Simulation summary

| Compound | Method | Remark | Result |
|---|---|---|---|
| Mo2N(100) [I41/amd] on a K2Se(110) [Fm-3m] substrate | r²SCAN+rVV10 | this method failed a lab check: work of separation | ideal work of separation 0.87 J/m^2 |
| TaC(100) [Fm-3m] on a BaAg2(011) [Imma] substrate | r²SCAN+rVV10 | - | ideal work of separation 1.17 J/m^2; d_min (film–substrate) 2.26 angstrom; Φ(TaC) − Φ(BaAg2) 1.32 eV |
| Gd2Sn2O7(110) [Fd-3m] on a ZrO2(100) [P42/nmc] substrate | r²SCAN+rVV10 | - | ideal work of separation 1.75 J/m^2; d_min (film–substrate) 2.01 angstrom; interface dipole -0.25 eV |
| TeO2(100) [P41212] on a SrO2(001) [I4/mmm] substrate | r²SCAN+rVV10 | - | ideal work of separation 0.39 J/m^2; d_min (film–substrate) 2.54 angstrom; interface dipole -0.07 eV |
| Ru(10-10) [P63/mmc] on a Ti3AlN(100) [Pm-3m] substrate | r²SCAN+rVV10 | - | ideal work of separation 4.64 J/m^2; d_min (film–substrate) 2.36 angstrom; Φ(Ru) − Φ(Ti3AlN) 0.69 eV |
| Ni(001) bonded to Al-ended γ-LiAlO2-type LiAlO2(101) | r²SCAN+rVV10 | this method failed a lab check: a work of adhesion's change between two substrates | ideal work of separation 1.75 J/m^2; work of adhesion W_ad (at most 2γ_metal) 1.75 J/m^2; equilibrium wetting angle θ_eq 113 deg |
| CuAl2(101) [I4/mcm] on a CuSe2(010) [Pnnm] substrate | r²SCAN+rVV10 | - | ideal work of separation 1.60 J/m^2; d_min (film–substrate) 2.34 angstrom; Φ(CuAl2) − Φ(CuSe2) -0.48 eV |
| MgNb2O6(100) [Pbcn] on a MoS2(0001) [R3m] substrate | r²SCAN+rVV10 | - | ideal work of separation 0.50 J/m^2; d_min (film–substrate) 2.54 angstrom; interface dipole -0.37 eV |
| Fm-3m Rb2S(110) on F-43m ZnSe(110) | r²SCAN+rVV10 | - | ideal work of separation 0.69 J/m^2; d_min (film–substrate) 2.26 angstrom; interface dipole -2.53 eV |
| Ta(110) bonded to tugarinovite-type MoO2(010) | r²SCAN+rVV10 | this method failed its lab check | ideal work of separation 3.82 J/m^2; work of adhesion W_ad (at most 2γ_metal) 3.82 J/m^2; equilibrium wetting angle θ_eq 70 deg |
| Ce(001) bonded to rock salt-type VN(001) | r²SCAN+rVV10 | this method failed its lab check | ideal work of separation 2.65 J/m^2; work of adhesion W_ad (at most 2γ_metal) 2.65 J/m^2; equilibrium wetting angle θ_eq 36 deg |
| Ba3SnO(100) [Pm-3m] on a K2Se3(010) [Cmc21] substrate | r²SCAN+rVV10 | this method failed a lab check: work of separation | ideal work of separation 2.10 J/m^2 |
| CoAl(110) on LiF(001) (rock salt structure) | r²SCAN+rVV10 | this method failed a lab check: a work of adhesion's change between two substrates | ideal work of separation 0.25 J/m^2; work of adhesion W_ad (at most 2γ_metal) 0.25 J/m^2; equilibrium wetting angle θ_eq 155 deg |
| TiN(001) bonded to anti-rutile-type Ti2N(111) | r²SCAN+rVV10 | - | ideal work of separation 2.78 J/m^2; work of adhesion W_ad (at most 2γ_metal) 2.78 J/m^2; equilibrium wetting angle θ_eq 56 deg; interfacial separation 2.02 angstrom |
| PaAs(100) [Fm-3m] on a ZrCl2(0001) [R3m] substrate | r²SCAN+rVV10 | this method failed a lab check: work of separation | ideal work of separation 0.36 J/m^2 |
| P4/mbm Ta3B2(111) on P42/mnm MnO2(100) | r²SCAN+rVV10 | this method failed a lab check: work of separation | ideal work of separation 4.65 J/m^2 |